Calculated properties

compound & symmetry & case & functional & density of states within about 0.2 eV of the Fermi level [states/eV per atom] & spin polarisation near the Fermi level [%] & largest spin moment on one atom [μB] \\
\hline
Mn$_{2}$PAs & Pmc2$_{1}$, No. 26 & (010)-oriented surface, 5.9-Å-thick slab & GGA-PBEsol & 0.836 & 5.65 & 2.607 \\